Simulation summary

Q: What does DFT-LDA give for Co3Si2 (R-3m) (remark: doubtful: it includes the strain energy of another functional's geometry)?
A: The formation energy is -0.52 eV per atom.

Task: estimate the hybrid DFT (HSE06) result for V7Cr (I4/mmm).
Answer: formation energy 0.11 eV per atom

Q: What does r2SCAN+D3(BJ) give for AgBO₂ (C2/c)?
A: The formation energy is -1.60 eV per atom.

Task: estimate the rev-vdW-DF2 result for SnMnSr (P4/nmm).
Answer: largest spin moment on one atom 3.701 μB